Simulation summary

| compound | system | method | remark | bond length B-Cl [Å] | shortest bond length B-Co (to the surface) [Å] | longest bond length B-Co (to the surface) [Å] | height above the adsorbate-free surface's top heavy atom [Å] |
|---|---|---|---|---|---|---|---|
| clean Co(0001) | B atom (in BCl2; bonded to 2 Cl, and to 3 Co of the surface) of the adsorbed product of the step BCl3 → BCl2* + Cl*, surface coverage 1.19 nm⁻² | r²SCAN+rVV10 | the product may have lower forms | 1.83 | 2.07 | 2.09 | 1.6 |